| Formula | Space group | Functional | Result |
|---|---|---|---|
| C10H6Cd2Cl4CuN4O4 | #15 | r²SCAN+rVV10 | distance between the nearest carbon and hydrogen atoms 1.08 Å; distance between the nearest carbon and oxygen atoms 1.24 Å; distance between the nearest carbon and nitrogen atoms 1.33 Å; distance between the nearest copper and oxygen atoms 1.94 Å; distance between the nearest cadmium and oxygen atoms 2.35 Å; distance between the nearest cadmium and chlorine atoms 2.59 Å |
| ZnInF5 | #15 | r2SCAN meta-GGA | elastic stiffness constant C11 186 GPa; elastic stiffness constant C12 47.7 GPa; elastic stiffness constant C13 67.7 GPa; elastic stiffness constant C22 164 GPa; elastic stiffness constant C23 88.6 GPa; elastic stiffness constant C33 146 GPa |